First-principles data

formula, case, theory, lowest of the three B normal-mode frequencies in a rigid host [1/cm], wavenumber ν̃ of the second highest of three localised boron vibrations in a static lattice [1/cm], "B vib. freq. (fixed host, max. of 3 modes) [1/cm]"
B(ads) on the Ru (10-10) facet, "B coverage 1.4 atoms/nm², lowest-energy site", rev-vdW-DF2, 354, 434, 547